Computed values

* MoPt₅Cu₄ (space group P4/mmm, No. 123), (101) surface plane, d_slab = 8.2 Å: r2SCAN+D3(BJ)+SOC (remark: doubtful: it includes the strain energy of another functional's geometry) surface energy 2.7 J/m²
* Mo₃Ru₂Ni (space group P-6m2, No. 187), (11-20) surface plane, d_slab = 4.1 Å: MACE-MPA-0 (machine-learned potential) surface energy 2.5 J/m²
* Ti₄Nb₄Zn (space group I4/mmm, No. 139), (100) surface plane, d_slab = 4.7 Å: DFT (r2SCAN) density of states within about 0.2 eV of the Fermi level 1.247 states/eV per atom
* ScHfCoZn (space group P4mm, No. 99): PET-OMat-S (machine-learned potential) elastic constant C44 44.99 GPa, Poisson's ratio (Hill average) 0.304, longitudinal speed of sound in a polycrystal 4.322 km/s, transverse speed of sound in a polycrystal 2.293 km/s, elastic Debye temperature 296.5 K
* MgYAl, (10-10)-oriented film, roughly 9 Å in thickness, outermost Y sites occupied by Lu: DFT (r2SCAN) theoretical band gap 0.0 eV
* Ga2Si2O7 (space group C2/m): DFT (PBEsol) electron effective mass 0.37 electron masses
* Sr₂Ag₂Ge (space group C2/c, No. 15), (100) surface plane, d_slab = 9.8 Å: HSE12s (remark: doubtful: it includes the strain energy of another functional's geometry) surface energy 0.7 J/m²
* Ga₃SiCPN₂ (space group Pm, No. 6): DFT (PBEsol) Vickers hardness (empirical estimate) 13.91 GPa, longitudinal speed of sound in a polycrystal 7.440 km/s, transverse speed of sound in a polycrystal 4.302 km/s, elastic Debye temperature 606.9 K